DFT results

Task: estimate the r²SCAN result for an O atom (bonded to 3 Ga; 3.88 Å from the defect) at interstitial H (charge -1; as a hydroxyl; nearest metals Ga at 2.4 Å, In at 2.8 Å, In at 3.0 Å, In at 3.2 Å and Ga at 3.2 Å) in amorphous 3:2:1 indium-gallium-zinc oxide (remark: such values missed their lab check; a learned potential made the glass; it may ionize in a larger cell; metals trap two of the electrons, and in HSE06 such forms are almost never as stable as charge +1; includes a lasting rearrangement of the glass).
Answer: C_Q(¹⁷O) 5.11 MHz and EFG asymmetry parameter η 0.62

Q: What does LAK on r2SCAN geometries give for an O atom (bonded to 2 In and 1 Ga; 3.28 Å from the defect) at an O vacancy with one H 3.2 Å away (charge -1; as H on metal; the missing O was bonded to 4 In; the metals nearest to the vacant site are In at 1.8 Å, In at 1.8 Å, In at 2.4 Å, In at 3.8 Å and In at 3.8 Å) in amorphous indium gallium oxide with an atomic In:Ga ratio of 3:1 (remark: such values missed their lab check; a learned potential made the glass; metals trap two of the electrons, and in HSE06 such forms are almost never as stable as charge +1)?
A: The C_Q(¹⁷O) is 4.57 MHz.

Q: What does HSE06 on r2SCAN geometries give for an O atom (bonded to 2 Ga and 1 Zn; 2.90 Å from the defect) at an O vacancy holding one H (charge +1; as H on metal; the missing O was bonded to 2 Ga and 1 Zn; nearest metals Zn at 1.9 Å, Ga at 2.0 Å, Ga at 3.1 Å, Zn at 3.3 Å and Zn at 3.5 Å) in amorphous gallium zinc oxide with an atomic Ga:Zn ratio of 1:1 (remark: such values missed their lab check; a learned potential made the glass)?
A: The C_Q(¹⁷O) is 5.49 MHz.

Task: estimate the r²SCAN result for an O atom (bonded to 3 Ga; 2.69 Å from the defect) at an O vacancy (charge 0; the missing O was bonded to 3 Ga; nearest metals Ga at 1.5 Å, Ga at 1.6 Å, Ga at 2.1 Å, Ga at 3.2 Å and Ga at 3.4 Å) in a-Ga2O3 (remark: such values missed their lab check; a learned potential made the glass).
Answer: C_Q(¹⁷O) 4.59 MHz and EFG asymmetry parameter η 0.53

Task: estimate the r²SCAN result for an O atom (bonded to 1 In and 3 Zn; 3.56 Å from the defect) at an O vacancy holding one H (charge +1; as H on metal; the missing O was bonded to 2 In and 2 Zn; nearest metals Zn at 2.0 Å, Zn at 2.0 Å, In at 2.2 Å, In at 2.9 Å and Zn at 3.2 Å) in amorphous indium zinc oxide with an atomic In:Zn ratio of 1:5 (remark: such values missed their lab check; a learned potential made the glass).
Answer: C_Q(¹⁷O) 1.54 MHz and EFG asymmetry parameter η 0.47

Q: What does LAK on r2SCAN geometries give for an O atom (bonded to 1 In, 1 Ga and 2 Zn; 3.38 Å from the defect) at an O vacancy holding one H (charge -1; as H on metal; the missing O was bonded to 2 Ga and 1 Zn; nearest metals Ga at 1.6 Å, Zn at 1.7 Å, Ga at 1.9 Å, Ga at 2.9 Å and Zn at 3.4 Å) in amorphous 1:3:2 indium-gallium-zinc oxide (remark: such values missed their lab check; a learned potential made the glass; it may ionize in a larger cell; metals trap two of the electrons, and in HSE06 such forms are almost never as stable as charge +1; the sign means little, as η is near 1)?
A: The C_Q(¹⁷O) is -2.68 MHz.

Q: What does HSE06 on r2SCAN geometries give for an O atom (bonded to 4 Zn; 3.81 Å from the defect) at an O vacancy (charge 0; the missing O was bonded to 1 In and 3 Zn; nearest metals In at 1.7 Å, Zn at 1.8 Å, Zn at 2.1 Å, Zn at 2.5 Å and In at 3.3 Å) in amorphous In-Zn oxide (In:Zn = 1:3) (remark: such values missed their lab check; a learned potential made the glass; it may ionize in a larger cell)?
A: The C_Q(¹⁷O) is 1.38 MHz.

Task: estimate the LAK on r2SCAN geometries result for an O atom (bonded to 3 In and 1 Ga; 2.96 Å from the defect) at an O vacancy (charge 0; the missing O was bonded to 2 In and 1 Ga; nearest metals In at 1.7 Å, Ga at 1.9 Å, In at 2.4 Å, In at 3.4 Å and In at 3.4 Å) in amorphous indium gallium oxide with an atomic In:Ga ratio of 2:1 (remark: such values missed their lab check; a learned potential made the glass; it may ionize in a larger cell).
Answer: C_Q(¹⁷O) 2.21 MHz

Task: estimate the LAK on r2SCAN geometries result for an O atom (bonded to 3 Ga; 3.41 Å from the defect) at interstitial H (charge -1; as a hydroxyl; nearest metals Ga at 2.6 Å, In at 2.7 Å, Ga at 2.8 Å, Ga at 3.1 Å and Ga at 3.2 Å) in amorphous In-Ga oxide (In:Ga = 1:5) (remark: such values missed their lab check; a learned potential made the glass; metals trap two of the electrons, and in HSE06 such forms are almost never as stable as charge +1; includes a lasting rearrangement of the glass).
Answer: C_Q(¹⁷O) 5.69 MHz

Q: What does LAK on r2SCAN geometries give for an O atom (neighbours Ga at 1.85 Å (which has 4 O), Ga at 1.87 Å (4 O), In at 2.21 Å (5 O); 3.74 Å from the defect) at an O vacancy holding one H (charge +1; as H on metal; the missing O was bonded to 1 In and 2 Ga; nearest metals Ga at 1.8 Å, Ga at 1.9 Å, In at 2.1 Å, Ga at 3.0 Å and Ga at 3.3 Å) in amorphous indium gallium oxide with an atomic In:Ga ratio of 1:2 (remark: such values missed their lab check; a learned potential made the glass)?
A: The C_Q(¹⁷O) is 4.55 MHz and the EFG asymmetry parameter η is 0.53.

Task: estimate the HSE06 on r2SCAN geometries result for an O atom (bonded to 1 Ga and 3 Zn; 3.09 Å from the defect) at an O vacancy (charge 0; the missing O was bonded to 2 Ga and 1 Zn; nearest metals Zn at 1.5 Å, Ga at 1.9 Å, Ga at 2.4 Å, Ga at 2.9 Å and Zn at 3.2 Å) in amorphous Ga-Zn oxide (Ga:Zn = 1:2) (remark: such values missed their lab check; a learned potential made the glass; includes a lasting rearrangement of the glass).
Answer: C_Q(¹⁷O) -2.47 MHz

Task: estimate the r²SCAN result for an O atom (bonded to 1 In, 1 Ga and 2 Zn at 1.85 to 2.33 Å) in amorphous In-Ga-Zn oxide (In:Ga:Zn = 2:1:3) (defect-free, quenched sample 4) (remark: such values missed their lab check; a learned potential made the glass).
Answer: C_Q(¹⁷O) 2.21 MHz and EFG asymmetry parameter η 0.79

Task: estimate the LAK on r2SCAN geometries result for an O atom (bonded to 1 Ga and 2 Zn; 3.12 Å from the defect) at an O vacancy (charge +2; the missing O was bonded to 4 Zn; nearest metals Zn at 2.3 Å, Zn at 2.4 Å, Zn at 2.4 Å, Zn at 3.3 Å and Zn at 3.4 Å) in a-InGaZnO4 (remark: such values missed their lab check; a learned potential made the glass).
Answer: C_Q(¹⁷O) 4.37 MHz

Task: estimate the LAK on r2SCAN geometries result for an O atom (bonded to 2 In and 1 Ga; 3.86 Å from the defect) at an O vacancy holding one H (charge -1; as H on metal; the missing O was bonded to 3 In and 1 Ga; nearest metals Ga at 1.7 Å, In at 2.0 Å, In at 2.4 Å, In at 2.7 Å and In at 2.9 Å) in amorphous indium gallium oxide with an atomic In:Ga ratio of 1:1 (remark: such values missed their lab check; a learned potential made the glass; the structure isn't a minimum in HSE06; it may ionize in a larger cell; metals trap two of the electrons, and in HSE06 such forms are almost never as stable as charge +1).
Answer: C_Q(¹⁷O) 4.28 MHz

Q: What does HSE06 on r2SCAN geometries give for an O atom (bonded to 2 In and 1 Ga; 2.81 Å from the defect) at an O vacancy holding two H (charge +2; as one H on metal and a hydroxyl; the missing O was bonded to 2 Ga and 1 Zn; nearest metals Ga at 1.8 Å, Zn at 1.9 Å, Ga at 2.8 Å, Ga at 3.2 Å and In at 3.5 Å) in amorphous 10:1:1 indium-gallium-zinc oxide (remark: such values missed their lab check; a learned potential made the glass)?
A: The C_Q(¹⁷O) is 4.01 MHz.

Q: What does r²SCAN give for an O atom (bonded to 3 In; to 4 In without the defect; 2.29 Å from the defect) at an O vacancy holding two H (charge 0; as two H on metals; the missing O was bonded to 3 In and 1 Zn; nearest metals In at 2.0 Å, In at 2.1 Å, In at 2.4 Å, Zn at 2.7 Å and In at 3.3 Å) in amorphous indium zinc oxide with an atomic In:Zn ratio of 2:1 (remark: such values missed their lab check; a learned potential made the glass)?
A: The C_Q(¹⁷O) is 3.22 MHz and the EFG asymmetry parameter η is 0.24.

Q: What does HSE06 on r2SCAN geometries give for an O atom (bonded to 2 In and 1 Ga; 3.57 Å from the defect) at interstitial H (charge +1; as a hydroxyl; nearest metals Zn at 2.2 Å, In at 2.4 Å, In at 2.6 Å, Ga at 2.6 Å and In at 2.9 Å) in amorphous 3:1:1 indium-gallium-zinc oxide (remark: such values missed their lab check; a learned potential made the glass)?
A: The C_Q(¹⁷O) is 5.19 MHz.

Q: What does HSE06 on r2SCAN geometries give for an O atom (bonded to 2 Ga and 1 Zn; 2.90 Å from the defect) at an O vacancy holding one H (charge +1; as H on metal; the missing O was bonded to 2 Ga and 1 Zn; nearest metals Ga at 1.8 Å, Ga at 1.8 Å, Zn at 2.6 Å, Zn at 3.2 Å and Ga at 3.4 Å) in amorphous 1:3:6 indium-gallium-zinc oxide (remark: such values missed their lab check; a learned potential made the glass)?
A: The C_Q(¹⁷O) is 5.30 MHz.

Task: estimate the HSE06 on r2SCAN geometries result for an O atom (bonded to 4 In; 2.27 Å from the defect) at an O vacancy (charge +2; the missing O was bonded to 3 In; nearest metals In at 2.1 Å, In at 2.3 Å, In at 2.4 Å, In at 3.0 Å and In at 3.2 Å) in amorphous 5:1:6 indium-gallium-zinc oxide (remark: such values missed their lab check; a learned potential made the glass; the sign means little, as η is near 1).
Answer: C_Q(¹⁷O) 1.71 MHz

Q: What does HSE06 on r2SCAN geometries give for an O atom (bonded to 3 In and 1 Zn; 2.96 Å from the defect) at two interstitial H from a split H2 (charge 0; as one H on metal and a hydroxyl; the metals nearest to either H are In at 1.8 Å, Zn at 2.3 Å, Zn at 2.4 Å, In at 2.8 Å and In at 2.8 Å) in amorphous In-Zn oxide (In:Zn = 5:1) (remark: such values missed their lab check; a learned potential made the glass)?
A: The C_Q(¹⁷O) is 2.59 MHz.

Task: estimate the r²SCAN result for an O atom (bonded to 1 Ga and 3 Zn at 1.79 to 2.38 Å) in amorphous gallium zinc oxide with an atomic Ga:Zn ratio of 5:1 (defect-free quenched configuration #6) (remark: such values missed their lab check; a learned potential made the glass).
Answer: C_Q(¹⁷O) -3.73 MHz and EFG asymmetry parameter η 0.60

Task: estimate the r²SCAN result for an O atom (bonded to 1 In, 1 Ga and 1 Zn; to 1 In, 2 Ga and 1 Zn without the defect; 3.09 Å from the defect) at an O vacancy (charge +2; the missing O was bonded to 1 In and 2 Ga; nearest metals Ga at 1.8 Å, In at 2.4 Å, Ga at 2.7 Å, Ga at 3.2 Å and In at 3.6 Å) in amorphous In-Ga-Zn oxide (In:Ga:Zn = 1:1:2) (remark: such values missed their lab check; a learned potential made the glass).
Answer: C_Q(¹⁷O) 4.14 MHz and EFG asymmetry parameter η 0.24

Task: estimate the r²SCAN result for an O atom (bonded to 3 Ga at 1.87 to 1.92 Å) in amorphous 2:3:1 indium-gallium-zinc oxide (defect-free quenched configuration #8) (remark: such values missed their lab check; a learned potential made the glass).
Answer: C_Q(¹⁷O) 5.54 MHz and EFG asymmetry parameter η 0.52

Task: estimate the r²SCAN result for an O atom (bonded to 2 In and 1 Zn; 2.58 Å from the defect) at interstitial H (charge -1; as a hydroxyl; nearest metals Zn at 2.6 Å, Zn at 2.6 Å, In at 2.7 Å, In at 2.7 Å and Zn at 3.0 Å) in amorphous indium zinc oxide with an atomic In:Zn ratio of 1:1 (remark: such values missed their lab check; a learned potential made the glass; it may ionize in a larger cell; metals trap two of the electrons, and in HSE06 such forms are almost never as stable as charge +1; includes a lasting rearrangement of the glass).
Answer: C_Q(¹⁷O) -3.41 MHz and EFG asymmetry parameter η 0.63